Computed values

At the PET-OMAD-S (machine-learned potential) level, HfTa3Si2C6 (P3m1) shows a heat of formation of 0.01 eV atom⁻¹.
At the DFT-HSE06 level, Hg2Be3Se5 (R3m) (remark: doubtful: it includes the strain energy of another functional's geometry) shows a heat of formation of -0.55 eV atom⁻¹.
According to vdW-DF, HfZr3P4 (P-3m1) (remark: doubtful: it includes the strain energy of another functional's geometry) has a heat of formation of -1.37 eV atom⁻¹.
At the DFT-r2SCAN level, TiNbCo4 (F-43m) shows a heat of formation of -0.08 eV atom⁻¹.
At the r2SCAN+D3(BJ) level, Nb2Se9 (C2/c) shows a heat of formation of -0.58 eV atom⁻¹.
At the PET-OMat-S (machine-learned potential) level, CrCo3S4 (P-43m) shows a heat of formation of -0.50 eV atom⁻¹.
According to DFT-PBEsol, NaLaHf2O6 (P4/mmm) has a heat of formation of -3.36 eV atom⁻¹.
According to rev-vdW-DF2, ZnHgTe2 (P21/m) has a heat of formation of -0.17 eV atom⁻¹.
According to PET-OMat-S (machine-learned potential), In2Al4N3P3 (P3m1) has a heat of formation of -0.41 eV atom⁻¹.
According to DFT-PBEsol, Ba3Lu2O6 (I4/mmm) has a heat of formation of -3.11 eV atom⁻¹.
At the DFT-r2SCAN level, PdZn2Al (P63/mmc) shows a heat of formation of -0.41 eV atom⁻¹.
According to PBEsol+D3(BJ), C10H6Br2AuI4N2 (P-1) (remark: doubtful: it includes the strain energy of another functional's geometry) has a heat of formation of -0.01 eV atom⁻¹.
According to TM, WAu3 (Pmmn) has a heat of formation of 0.51 eV atom⁻¹.
According to DFT-PBEsol, CaPt2GeSi (P4/nmm) has a heat of formation of -0.91 eV atom⁻¹.
At the MS0 level, Sc5As4Se (Immm) (remark: doubtful: it includes the strain energy of another functional's geometry) shows a heat of formation of -1.55 eV atom⁻¹.
According to DFT-HSE06, TlUF6 (R-3) has a heat of formation of -3.41 eV atom⁻¹.
At the r2SCAN-L level, Au2CuIn (Fm-3m) (remark: doubtful: it includes the strain energy of another functional's geometry) shows a heat of formation of -0.06 eV atom⁻¹.
According to DFT-PBEsol, Cd5BeS5Se (Cm) has a heat of formation of -0.63 eV atom⁻¹.
At the r2SCAN+D3(BJ)-ATM level, C4H12I2CuN20 (P4nc) shows a heat of formation of 0.01 eV atom⁻¹.
According to r2SCAN+D3(BJ)-ATM, C16H12N8O2 (P-1) has a heat of formation of -0.04 eV atom⁻¹.
At the WC level, IrAgCuAl5 (P3m1) (remark: doubtful: it includes the strain energy of another functional's geometry) shows a heat of formation of -0.31 eV atom⁻¹.
At the rVV10 level, WSTe (P2/m) shows a heat of formation of -0.22 eV atom⁻¹.
According to DFT-PBEsol, Zn3CdS2Se2 (R-3m) has a heat of formation of -0.47 eV atom⁻¹.
According to DFT (LDA), TaCo4Cu (F-43m) (remark: doubtful: it includes the strain energy of another functional's geometry) has a heat of formation of -0.13 eV atom⁻¹.
At the DFT-HSE06 level, Sc2SbSe (R-3m) (remark: doubtful: it includes the strain energy of another functional's geometry) shows a heat of formation of -1.43 eV atom⁻¹.
According to rVV10, ZnNb2Se6 (C2/m) has a heat of formation of -0.58 eV atom⁻¹.
At the DFT-HSE06 level, CaCdTi4O8 (Amm2) shows a heat of formation of -2.75 eV atom⁻¹.
According to optB86b-vdW, Ba3CoC4 (C2/m) (remark: doubtful: it includes the strain energy of another functional's geometry) has a heat of formation of -0.09 eV atom⁻¹.
According to PET-OMAD-S (machine-learned potential), Nb2CSTe (P3m1) (remark: doubtful: it includes the strain energy of another functional's geometry) has a heat of formation of -0.78 eV atom⁻¹.
According to DFT-r2SCAN, niobium(II) oxide (P4/nmm) has a heat of formation of -1.94 eV atom⁻¹. Experiment gives NbO (Pm-3m) a formation enthalpy of -97.2 kcal/mol.
At the BEEF-vdW level, strontium orthogermanate (I4/mmm) shows a heat of formation of -2.49 eV atom⁻¹.
At the MACE-MPA-0 (machine-learned potential) level, Y6Ga2N (Fm-3m) shows a heat of formation of -0.64 eV atom⁻¹.